Computed values

| crystal | symmetry | case | functional | remark | result |
|---|---|---|---|---|---|
| bare Au(111) | - | ordered monolayer of the thiol C11H24OS (R-SH → RS* + ½ H2, R = 11-hydroxyundecyl), 3.92 molecules per nm², 2 per cell | rev-vdW-DF2 | not checked against measurements; without the herringbone reconstruction | work function of the uncoated surface 5.49 eV |
| CH4 adsorbate on the Al/Ru-terminated RuAl(110) facet | - | - | detailed balance with unit sticking on rev-vdW-DF2 | this method missed its lab check on binding energies | log10 of the desorption rate constant in s⁻¹ (200 °C) 11.3; log10 of the desorption rate constant in s⁻¹ (300 °C) 11.5; log10 of the desorption rate constant in s⁻¹ (400 °C) 11.6 |
| amorphous In-Zn oxide (In:Zn = 1:5) | - | Zn atom (bonded to 4 O; 3.59 Å from the defect) at interstitial H (charge +1; as a hydroxyl; nearest metals Zn at 2.2 Å, Zn at 2.4 Å, Zn at 2.5 Å, Zn at 2.6 Å and Zn at 3.0 Å) | DFT (r2SCAN) | not checked against measurements; a learned potential made the glass; includes a lasting rearrangement of the glass; without the cell's charged background, about 0.2 eV higher per unit of positive charge; with the core hole its sign may differ | initial-state Zn 1s binding-energy shift (relative to its element's mean in the defect-free film) 0.63 eV; initial-state Zn 1s binding-energy shift (relative to the same atom without the defect) 0.12 eV |
| diamond-cubic Ge | Fd-3m | Bi on Ge's site next to S on Ge's site, at the measured lattice, charge 0, spin 1/2, about Cs symmetry, nucleus: S with 3 Ge at 2.31 to 2.67 Å, part of the defect, 2.67 Å from the atom with the most spin | DD-PBE0 on HSE06 geometries | this charge is never the stable one; sensitive to the k-mesh; the isotropic part lacks core polarization | isotropic ³³S hyperfine coupling a 74.1 MHz; axial ³³S hyperfine coupling b (A∥ = a + 2b) 9.75 MHz |
| a shorted capacitor of wurtzite Zn0.67Mg0.33O (0001) between Cu(111) electrodes | - | 8 cation planes thick, ordered alloy with zigzag chains of the rarer cation, fcc Cu strained to fit the film, abrupt single-domain model | PBEsol with a finer k-mesh on r2SCAN+rVV10 geometries | the same calculation in r2SCAN+rVV10 missed its lab check; a band edge is near the Fermi level in r2SCAN+rVV10, so carriers may spill into the film; includes any change in the interface's bonding | change in the electron barrier on polarization switching (pointing away from the electrode minus toward it) -0.22 eV |
| hydroxylated h-La2O3(0001) with 10.0 OH nm⁻² | - | C atom (in CH3AlCl; bonded to 3 H and Al) of the adsorbed product of the step O-H* + AlMe2Cl → O-AlMeCl* + CH4, surface coverage 0.83 nm⁻² | PBEsol ΔSCF on r2SCAN+rVV10 geometries | its lab check passed, but had no case like this; one of several forms of this termination; the surface is metastable, as it has a lower form; the product may have lower forms; a little less sure, as it converged slowly | core-level C 1s binding energy (from the vacuum level of the adsorbate-free surface, calibrated to one measured line) 287.62 eV |
| the reaction NiCp(NO)* → Ni(NO)* + (Cp)* on Al-terminated Ni2Al3(10-11) | - | - | harmonic transition-state theory on r2SCAN+rVV10//rev-vdW-DF2 | the same calculation in rev-vdW-DF2 missed its lab check on barriers; a ligand is bound by another atom than usual; it probably has a faster way to split; no saddle, and the path may rise further | log10 of the backward rate constant in s⁻¹ (300 °C, per site at unit coverages) 6.2 |
| ordered Mg0.5Zn0.5O | No. 26 | interstitial Cu, ordered phase of the alloy | r2SCAN with HSE06 band edges | a lower state may be missing; an unsure finite-size correction; such peaks were too low in GaN | emission peak if radiative (electron capture at charge +2) 1.50 eV |
| gaseous GeO | - | name: germanium monoxide | binary-encounter-Bethe (BEB) theory on G0W0 levels//ωB97X-D3(BJ) | not checked against measurements | electron-impact ionization rate coefficient (Maxwellian electrons, kT = 2 eV) 1.3e-16 m³/s; electron-impact ionization rate coefficient (Maxwellian electrons, kT = 3 eV) 1.1e-15 m³/s; electron-impact ionization rate coefficient (Maxwellian electrons, kT = 5 eV) 7.4e-15 m³/s; electron-impact ionization rate coefficient (Maxwellian electrons, kT = 10 eV) 3.7e-14 m³/s |
| Ta on Hf's site near the interface of monoclinic HfO2(001) on amorphous SiO2 | - | interface 2, 1.0 Å deep in monoclinic HfO2, 7 bonds to O | hybrid DFT (HSE06) | one site in one model | net spin moment (charge state -1) 2 μB; length of the Ta atom's shortest bond, to O (charge state -1) 1.977 Å; intrinsic atomic orbital (IAO) charge of the Ta atom (charge state -1) 1.34 e; largest Hirshfeld spin of one atom, on Ta (charge state -1) 1.17 μB |
| the reaction CH3CH* → CH3* + CH* on Rh(100) | - | - | harmonic transition-state theory on r2SCAN+rVV10//rev-vdW-DF2 | the same calculation in rev-vdW-DF2 missed its lab check on barriers | log10 of the forward rate constant in s⁻¹ (200 °C) 2.7; log10 of the forward rate constant in s⁻¹ (300 °C) 4.6; log10 of the forward rate constant in s⁻¹ (400 °C) 5.8; log10 of the backward rate constant in s⁻¹ (300 °C, per site at unit coverages) -0.8 |
| In_2/θ-TaN(0001) with 1 ML NH occupying the next N sites | - | prior to any reaction with the substrate | DFT (PBEsol) | the same calculation in r2SCAN+rVV10 missed its lab check; an idealized termination | energy of the heaped or upright form less the flat-lying form 0.79 eV |
| antiparallel bilayer of Sb2Te3 midway between AbCaB CbAcB and AbCaB AcBaC stacking | - | site order: bottom to top, uppercase = anion | HSE06-D3(BJ) on r2SCAN+rVV10 geometries | not checked against measurements; sensitive to the layer spacing, which this method didn't relax | energy relative to AbCaB CbAcB stacking 47.65 meV per unit cell |
| amorphous In-Ga-Zn oxide (In:Ga:Zn = 1:1:2) | - | O atom (neighbours Zn at 1.97 Å (which has 4 O), Zn at 1.97 Å (4 O), Ga at 2.00 Å (5 O), Zn at 2.08 Å (4 O); 2.56 Å from the defect) at an O vacancy (charge +2; the missing O was bonded to 4 Zn; nearest metals Zn at 1.9 Å, Zn at 2.2 Å, Zn at 2.4 Å, Zn at 2.7 Å and Zn at 2.9 Å) | HSE06 ΔSCF on r2SCAN geometries | not checked against measurements; a learned potential made the glass; without the cell's charged background, about 0.2 eV higher per unit of positive charge | core-level O 1s binding-energy shift (relative to its element's mean in the defect-free film) 0.32 eV |
| diamond cubic silicon | No. 227 | substitutional Al impurity next to interstitial O, N↑ − N↓ equivalent to 0 μB at q = +1 and 1 μB at q = 0 | DD-r2SCAN | one charge is never the lowest (negative U); one vibration describes it poorly; such barriers missed their lab check, and real ones can be far lower | classical capture barrier from the configuration-coordinate curves (hole capture at charge 0) 0.34 eV |
| Ru(0001) with one hcp-bound O atom per four top-layer Ru atoms (2×2 periodicity) | - | intact adsorbed TiF4, surface coverage 0.99 nm⁻² | r2SCAN on r2SCAN+rVV10 geometries | a bond of the surface opens | work function with the adsorbate 5.96 eV |